Computed values

Compound, Symmetry, System, Method, Remark, Result
"Zn and Hf co-doped wurtzite GaN (16.7% and 16.7% of cation sites, respectively)", -, "(0001) layer biaxially strained by +2%, one Ga32Zn8Hf8N48 quasirandom cell, no configurational averaging", r2SCAN meta-GGA, the same calculation in r2SCAN+rVV10 missed its lab check, "optical dielectric constant normal to the c-axis 5.99; ε_∞,∥ 6.12"
HfF4(100) surface, -, "reaction HfBr3* + F* → Hf vacancy + HfFBr3(g) at a top Hf atom (originally bonded to 6 F), surface area of 1.52 nm² per cell", rev-vdW-DF2//r2SCAN+rVV10, not checked against measurements; a state may be metastable, E_des of the etch product 1.94 eV
gas-phase dissociative electron attachment e⁻ + Me2SO → CH3SO⁻ + CH3, -, parent molecule: dimethyl sulfoxide, CCSD(T)//ωB97X-D3(BJ), not checked against measurements, thermochemical threshold at 0 K 1.21 eV
a-Ga2O3, -, "Ga atom (with a share of the trapped electrons; neighbours O at 1.86, 1.94, 1.94 and 2.12 Å; nearest metal Ga at 2.54 Å; 1.7 Å from the defect) at an O vacancy (charge 0; the missing O was bonded to 3 Ga; nearest metals Ga at 1.5 Å, Ga at 1.7 Å, Ga at 2.0 Å, Ga at 2.8 Å and Ga at 3.1 Å)", LAK on r2SCAN geometries, such values missed their lab check; a learned potential made the glass, nuclear quadrupole coupling constant C_Q of ⁷¹Ga -16.2 MHz; electric field gradient asymmetry parameter 0.54
CH2C(O)CHCC_ads on ruthenium (10-11), -, -, r2SCAN+rVV10//rev-vdW-DF2, the same calculation in rev-vdW-DF2 missed its lab check, "ΔE_form with CH4, H2O and H2 gases as the energy reference 4.71 eV"
gas-phase dissociative ionization e⁻ + Ti(MeCp)Cl3 → TiCl3⁺ + MeCp + 2 e⁻, -, -, PBE0-D3(BJ)//ωB97X-D3(BJ), not checked against measurements, thermochemical threshold at 0 K 12.08 eV
tetragonal BaO3Ti, P4mm, Ge on the Ba site, DD-RSH-CAM, the perfect host is probably unstable at 0 K, "r_min(Ge–O), charge state q = +2 1.78 Å; Ge displacement from the ideal lattice site, charge state +2 1.41 Å; r_min(Ge–O), charge state q = +1 1.90 Å; Ge displacement from the ideal lattice site, charge state +1 1.12 Å; r_min(Ge–O), charge state q = 0 1.93 Å; Ge displacement from the ideal lattice site, charge state 0 0.83 Å"
complexation reaction [Cu(H2O)4]⁺ + C3H2O4²⁻ → [Cu(C3H2O4)(H2O)2]⁻ + 2 H2O in water, -, "ligand, in any protonation state: malonate", r2SCAN-D4/SMD//B3LYP-D4 with no outer waters, the same calculation in ωB97M-V/SMD missed its lab check; the method's mean absolute error on like measurements is 8.8 log units, log10 of the association constant at 25 °C 9.4